MACE-MPA-0 (machine-learned potential) run on W3MoTe7Se (space group No. 6) (remark: doubtful: it includes the strain energy of another functional's geometry) finished: E_mix (ref. W3MoTe8 and W3MoSe8, both Pm) = 18.43 meV atom⁻¹
DFT-PBEsol run on InAlPAs (space group No. 160), (11-20) surface, 8.2 Å film finished: theoretical minimum vertical band gap = 1.548 eV